Computed values

Crystal & Symmetry & Functional & Result \\
\hline
SnMgP & No. 12 & r2SCAN+rVV10 & Fermi-level density of states g(E$_F$) in the presence of SOC 0.00 per eV per atom \\
Mn2Co2NiIrGa2 & P-4m2 & r2SCAN & Fermi-level density of states g(E$_F$) in the presence of SOC 0.31 per eV per atom \\
GaBi$_{12}$O$_{20}$ & No. 197 & r2SCAN & Fermi-level density of states g(E$_F$) in the presence of SOC 0.38 per eV per atom \\
Nb4SnC2Se & P-6m2 & r2SCAN & Fermi-level density of states g(E$_F$) in the presence of SOC 0.39 per eV per atom \\
Zr2Pt2Zn3 & C2/m & r2SCAN & Fermi-level density of states g(E$_F$) in the presence of SOC 0.46 per eV per atom; atomization energy per atom with SOC 4.47 eV per atom \\
Zn$_5$PtY$_2$ & No. 63 & r2SCAN & Fermi-level density of states g(E$_F$) in the presence of SOC 0.41 per eV per atom; atomization energy per atom with SOC 3.16 eV per atom \\
PtFe$_2$Hf$_8$ & No. 12 & r2SCAN & Fermi-level density of states g(E$_F$) in the presence of SOC 0.75 per eV per atom; atomization energy per atom with SOC 5.85 eV per atom \\
TiCaSb$_2$ & No. 166 & r2SCAN+rVV10 & Fermi-level density of states g(E$_F$) in the presence of SOC 0.29 per eV per atom \\
NiSr$_2$SbO$_6$ & No. 12 & r2SCAN+U & Fermi-level density of states g(E$_F$) in the presence of SOC 0.02 per eV per atom \\
PtNiLa & No. 187 & r2SCAN & Fermi-level density of states g(E$_F$) in the presence of SOC 0.58 per eV per atom; atomization energy per atom with SOC 5.30 eV per atom \\
NbW4Mo5 & P4/mmm & r2SCAN & Fermi-level density of states g(E$_F$) in the presence of SOC 0.50 per eV per atom \\
ordered LaSbTe$_{0.5}$S$_{0.5}$ & No. 99 & r2SCAN+rVV10 & Fermi-level density of states g(E$_F$) in the presence of SOC 0.09 per eV per atom \\
Mn4Pd7Au & P-1 & r2SCAN & Fermi-level density of states g(E$_F$) in the presence of SOC 0.44 per eV per atom \\
Heusler InHfAu$_2$ & - & r2SCAN & Fermi-level density of states g(E$_F$) in the presence of SOC 0.28 per eV per atom \\
SnMg$_4$ & No. 74 & r2SCAN & Fermi-level density of states g(E$_F$) in the presence of SOC 0.36 per eV per atom \\
Y2Cu4SnGe3 & P-4m2 & r2SCAN & Fermi-level density of states g(E$_F$) in the presence of SOC 0.33 per eV per atom \\
Co$_2$Te$_5$ & No. 15 & r2SCAN & Fermi-level density of states g(E$_F$) in the presence of SOC 0.38 per eV per atom \\
AuRhY$_2$ & No. 38 & r2SCAN & Fermi-level density of states g(E$_F$) in the presence of SOC 0.63 per eV per atom \\
FrCuCmS3 & Cmcm & r2SCAN+rVV10 & Fermi-level density of states g(E$_F$) in the presence of SOC 0.51 per eV per atom \\
AlAu$_{14}$Mn & No. 123 & r2SCAN & Fermi-level density of states g(E$_F$) in the presence of SOC 0.32 per eV per atom \\
HfCuCa$_2$Se$_5$ & No. 36 & r2SCAN & Fermi-level density of states g(E$_F$) in the presence of SOC 0.33 per eV per atom \\
BiRu$_2$La$_5$ & No. 140 & r2SCAN & Fermi-level density of states g(E$_F$) in the presence of SOC 0.79 per eV per atom \\
AuCoZr$_4$ & No. 123 & r2SCAN & Fermi-level density of states g(E$_F$) in the presence of SOC 0.51 per eV per atom \\
Pt$_6$IrRh & No. 123 & r2SCAN & Fermi-level density of states g(E$_F$) in the presence of SOC 1.52 per eV per atom; atomization energy per atom with SOC 5.28 eV per atom \\